Computed values

Formula  Symmetry  Theory  Result
ScSmGe  No. 139  DFT (r2SCAN)  mean net atomic charge of Sm from Bader analysis 1.30 e; mean net atomic charge of Sc from Bader analysis 1.05 e; mean net atomic charge of Ge from Bader analysis -2.27 e
C₁₅H₁₇N₃O₂S  No. 2  r2SCAN+rVV10  mean net atomic charge of C from Bader analysis 0.12 e; mean net atomic charge of H from Bader analysis 0.10 e; mean net atomic charge of O from Bader analysis -0.51 e; mean net atomic charge of N from Bader analysis -0.78 e; mean net atomic charge of S from Bader analysis -0.06 e
C₁₂H₁₆Br₂  No. 14  r2SCAN+rVV10  mean net atomic charge of C from Bader analysis -0.02 e; mean net atomic charge of H from Bader analysis 0.04 e; mean net atomic charge of Br from Bader analysis -0.19 e
SnFe₂P  No. 59  DFT (r2SCAN)  mean net atomic charge of Fe from Bader analysis 0.30 e; mean net atomic charge of Sn from Bader analysis 0.12 e; mean net atomic charge of P from Bader analysis -0.73 e
LaVFe11  Imm2  DFT (r2SCAN)  mean net atomic charge of La from Bader analysis 1.37 e; mean net atomic charge of V from Bader analysis 0.84 e; mean net atomic charge of Fe from Bader analysis -0.20 e
C21H17AsO  P21  r2SCAN+rVV10  mean net atomic charge of C from Bader analysis -0.03 e; mean net atomic charge of H from Bader analysis 0.05 e; mean net atomic charge of As from Bader analysis 0.91 e; mean net atomic charge of O from Bader analysis -1.17 e
TlFrS₄  No. 1  r2SCAN+rVV10  mean net atomic charge of Fr from Bader analysis 0.83 e; mean net atomic charge of Tl from Bader analysis 0.58 e; mean net atomic charge of S from Bader analysis -0.35 e
CaFr₂Br₂Cl₂  No. 139  r2SCAN+rVV10  mean net atomic charge of Fr from Bader analysis 0.86 e; mean net atomic charge of Ca from Bader analysis 1.58 e; mean net atomic charge of Br from Bader analysis -0.82 e; mean net atomic charge of Cl from Bader analysis -0.83 e